1. Cu$_2$CoNi [I$\bar{4}$m2, #119]: PET-OMat-S (machine-learned potential) Voigt–Reuss–Hill shear modulus 66.18 GPa, aggregate Young's modulus Y (VRH) 176.0 GPa, elastic stiffness c11 218.5 GPa, elastic stiffness c12 151.8 GPa, elastic stiffness c13 146.6 GPa, elastic stiffness c33 225.6 GPa
2. TlGaBi2 [P4/mmm]: SevenNet-0 (machine-learned potential) Voigt–Reuss–Hill shear modulus 3.87 GPa, aggregate Young's modulus Y (VRH) 11.19 GPa, elastic stiffness c11 42.27 GPa, elastic stiffness c12 38.86 GPa, elastic stiffness c13 29.63 GPa, elastic stiffness c33 36.71 GPa
3. cubic perovskite BiGaO$_3$: DFT-PBEsol Voigt–Reuss–Hill shear modulus 97.44 GPa, aggregate Young's modulus Y (VRH) 249.7 GPa, elastic stiffness c11 315.3 GPa, elastic stiffness c12 128.0 GPa, elastic stiffness c44 100.1 GPa
4. ordered W$_{0.75}$Mo$_{0.25}$Se$_2$ [P$\bar{6}$m2, #187]: rVV10 Voigt–Reuss–Hill shear modulus 33.10 GPa, aggregate Young's modulus Y (VRH) 81.63 GPa, elastic stiffness c11 172.3 GPa, elastic stiffness c12 38.63 GPa, elastic stiffness c13 14.04 GPa